Formula; Symmetry; Case; Method; Total magnetic moment change ΔM upon vacancy formation [μB]
mercury beryllium telluride (Hg3BeTe4); P-43m; neutral Hg monovacancy (VHg); r2SCAN+rVV10; 0.00
La4Pd3Zn intermetallic; Pmm2; neutral Zn monovacancy (VZn); r2SCAN; 0.00
vanadium indium nitride (V2InN); P63/mmc; neutral In monovacancy (v(In)); PBEsol; 0.00
LaAgAl2 intermetallic; Cmcm; neutral La monovacancy (VLa); r2SCAN; 0.00
silver zinc indium telluride (AgZnInTe3); I-42d; neutral Te monovacancy (VTe); r2SCAN+rVV10; 0.00
magnesium gold germanide (Mg5Au4Ge); C2/m; neutral Mg monovacancy (VMg); r2SCAN; 0.00
scandium hafnium nitride (ScHf5N5); C2/m; neutral N monovacancy (VN); r2SCAN; 0.00
strontium zinc tin selenide (SrZnSnSe4); Ama2; neutral Zn monovacancy (VZn); r2SCAN; 0.00
InAlBi2; I-42d; neutral Bi vacancy; r2SCAN+rVV10; 0.00
V2SiO4; Pnma; neutral Si monovacancy (v(Si)); r2SCAN+U; 2
Th2S3-type Ti2O3; -; neutral Ti monovacancy (VTi); r2SCAN+U; 0.00
GaTi7N8; Fm-3m; neutral N vacancy; r2SCAN; 0.00
Sr5Pt2Zn5 intermetallic; Cmcm; neutral Zn monovacancy (VZn); r2SCAN; 0.00
lanthanum tantalum nitride (LaTaN3); P21/c; neutral Ta monovacancy (VTa); r2SCAN; 1
sodium bismuth telluride (NaBiTe2); R-3m; neutral Te monovacancy (VTe); r2SCAN+rVV10; 0.00
Tl2Ir2O7; Fd-3m; neutral O vacancy; r2SCAN; -2.93
zirconium tin oxide (Zr3SnO8); P2; neutral Zr monovacancy (VZr); r2SCAN; 2
β-CaP2O6; -; neutral O monovacancy (VO); r2SCAN; 0.00
aluminum hafnium nitride (AlHf3N2); P63/mmc; neutral Al monovacancy (VAl); r2SCAN; 0.00
Mg3CdSe4; P-43m; neutral Mg vacancy; r2SCAN+rVV10; 0.00
Sr2IrTaO6; C2/m; neutral O vacancy; r2SCAN; 0.00
magnesium cadmium oxide (MgCdO2); R-3m; neutral O monovacancy (VO); r2SCAN; 0.00
Bi3AsSe3; R3m; neutral Se vacancy; r2SCAN; 0.00
mercury tin fluoride (HgSnF6); R-3; neutral F monovacancy (VF); r2SCAN+rVV10; 1